First-principles data

r²SCAN run on interstitial H in amorphous In-Ga-Sn-O with an In:Ga:Sn atomic ratio of 4:1:1, +1 charge state, hydroxyl O coordinated to Sn (2.09 Å), Ga (2.11 Å) and Sn (2.41 Å), H 1.44 Å from its second-nearest O (remark: a learned potential made the glass; this method's wavenumbers just missed their lab check) finished: harmonic O-H stretch wavenumber = 2362 cm-1, O-H bond length = 1.035 Å, Bader charge of H = 0.63 e
r²SCAN run on H_i in a-In-W-O (In:W = 5:1), charge +1, H bonded to an O whose In neighbours lie at 2.14, 2.27, 2.30 Å, next O at 1.98 Å from the H (remark: a learned potential made the glass; this method's wavenumbers just missed their lab check) finished: harmonic O-H stretch wavenumber = 3546 cm-1, O-H bond length = 0.975 Å, Bader charge of H = 0.61 e
r²SCAN run on H_i in a-InGaSnZnO (In:Ga:Sn:Zn = 2:1:1:2), Q = +1, μ_3-hydroxo, r(M–O) = 2.20, 2.28, 2.44 Å for M = Sn, Zn, In, shortest r(H···O′) = 2.73 Å (remark: a learned potential made the glass; this method's wavenumbers just missed their lab check) finished: harmonic O-H stretch wavenumber = 3745 cm-1, O-H bond length = 0.966 Å, Bader charge of H = 0.55 e
r²SCAN run on H_i in a-In-W-O (In:W = 14:1), charge -1, H bonded to an O whose In neighbours lie at 2.14, 2.20, 2.43 Å, next O at 2.07 Å from the H (remark: a learned potential made the glass; this method's wavenumbers just missed their lab check) finished: harmonic O-H stretch wavenumber = 3664 cm-1, O-H bond length = 0.968 Å, Bader charge of H = 0.59 e